Computed values

a free-standing (101) film of 8 cation layers cut from polar orthorhombic (Pca21) ZrO2, polar axis c, 1×2 cell, with 3 × (F⁻ added on the positive face and O replaced by F on the negative face) per 74 Å² cell; r2SCAN+rVV10 (remark: not checked against measurements; the k-mesh can miss a band edge); electron affinity (from the bulk band edge, polarization's positive face): 3.39 eV; electron affinity (from the bulk band edge, polarization's negative face): 2.20 eV